Calculated properties

[r²SCAN+SOC] BaEuIrZn6 (P3m1): N(E) within ~0.2 eV of E_F = 0.655 states/eV per atom, maximum site-projected spin moment = 6.462 μB, maximum absolute local orbital moment = 0.315 μB
[PET-OMat-S (machine-learned potential)] CeLi2In (P4/mmm) (remark: doubtful: it relaxed to a cell whose proportions differ from the given one's by over 8%): second-order elastic constant C44 = 30.17 GPa, Voigt-Reuss-Hill Poisson ratio ν_VRH = 0.134, polycrystalline longitudinal elastic wave velocity v_l = 3.306 km/s, polycrystalline transverse sound velocity = 2.149 km/s, θ_D^el = 249.3 K
[r²SCAN-L] TiSnS2Se2 (Cm): theoretical VBM–CBM gap = 0.0 eV
[DFT-HSE06] orthorhombic BeSiN2 (Pna21), +1.5% biaxial strain in the (001) plane: electron effective mass = 0.46 m0
[DFT-r2SCAN] Fe2PtAl3 (P4/mmm), [100] axis strained uniaxially by +1%: unit-cell parameter c = 8.705 Å, density ρ = 8.696 g/cm3, nearest-neighbor distance averaged over all atoms = 2.478 Å, minimum distance from Al to its nearest neighbors = 2.432 Å, maximum distance from Al to its first-shell neighbors = 2.942 Å
[DFT-r2SCAN] FeCo6Ni2 (Immm) (remark: doubtful: two programs disagree under PBEsol): N(E) within ~0.2 eV of E_F = 0.929 states/eV per atom, spin polarisation of the electronic states near the Fermi level = -70.36 %
[DFT-HSE06] SrBi2O6 (P-31m), at 2.5 GPa: electron effective mass = 0.40 m0
[DFT-r2SCAN] YNbS4 (C2/c): directionally averaged hole effective mass (harmonic mean) = 0.442 m0